First-principles data

perovskite-type KTaO$_3$, biaxially strained (001) film, ε = -1%, space group P4mm | DFT-PBEsol (remark: not checked against measurements) | calculated energy gap: 2.19 eV
La-doped monoclinic Hf$_{0.5}$Zr$_{0.5}$O$_2$ (P21/c) with La on 6.25% of cation sites and charge-compensating vacancies on 1.56% of O sites, in-plane cell vectors of the polar phase's (001) plane scaled by -3% biaxial strain, own orientation of lowest energy, one special quasi-random Hf$_{15}$Zr$_{15}$La$_2$O$_{63}$ cell | HSE06 on r2SCAN+rVV10 geometries (remark: not checked against measurements) | calculated energy gap (counting any defect levels): 5.13 eV
layered hexagonal (flat-constrained) Ga$_{0.75}$Sc$_{0.25}$N anion-doped with O on 6.25% of anion sites and charge-compensated by vacancies on 2.08% of cation sites, fully relaxed, single Ga$_{35}$Sc$_{12}$N$_{45}$O$_3$ SQS | DFT (r2SCAN) (remark: the same calculation in HSE06 missed its lab check) | calculated energy gap (counting any defect levels): 2.08 eV
5-layer stack of WS2 in AbA BcB CbC AcA CaC stacking, site order: bottom to top, uppercase = anion | r2SCAN+rVV10 (remark: not checked against measurements) | calculated energy gap: 1.24 eV
ZrO$_2$ (polar orthorhombic, Pca2_1) with Al on 6.25% of cation sites and O-site vacancies of which 1.56% of O sites are compensating and 1.56% uncompensated, 0 GPa, one Zr$_{30}$Al$_2$O$_{62}$ quasirandom supercell, lowest of the unconstrained ferroelectric switching paths found, 32 formula units | HSE06 on r2SCAN+rVV10 geometries (remark: the saddle is unconfirmed) | calculated energy gap (at the transition state): 2.36 eV
cubic rocksalt (B1) GaN with 29.2% scandium substitution on the cation sublattice, fully relaxed, single Ga$_{34}$Sc$_{14}$N$_{48}$ SQS | DFT (r2SCAN) (remark: the same calculation in HSE06 missed its lab check) | calculated energy gap (counting any defect levels): 2.37 eV
tetragonal (P42/nmc) ZrO2 with Y on 3.12% of the cation sites, Ga on 3.12% of the cation sites and compensating vacancies on 1.56% of the O sites, stress-free, one quasi-random Zr30YGaO63 cell | HSE06 on r2SCAN+rVV10 geometries (remark: not checked against measurements) | calculated energy gap (counting any defect levels): 5.65 eV
rutile TiO2 with 1 Al for Ti and 1 Ta for Ti in 8 formula units, lowest arrangement found, (001) film at +2% biaxial strain, space group Cm | r2SCAN+rVV10 (remark: not checked against measurements) | calculated energy gap: 2.39 eV